Computed values

[vdW-DF-cx] ZnInGaSe3Te (space group P1), P1 order with 50% unlike pairs (remark: doubtful: it includes the strain energy of another functional's geometry): energy relative to the P1 order with 100% unlike pairs = 13.07 meV/atom